DFT results

- interstitial B at the coincidence interface of RuAl(110) with Ti-terminated TiN(111), one solute atom per 1.64 nm², matched at 13:21 surface cells, rotated by 11.3°, TiN strained by 1.7% and -1.2%: r2SCAN (remark: not checked against measurements; an idealized interface, with no sites tried inside the TiN; the conductor would break within itself first) free-surface segregation energy from an interstitial site in bulk RuAl (negative if bound) (solute on the RuAl fracture surface) -1.12 eV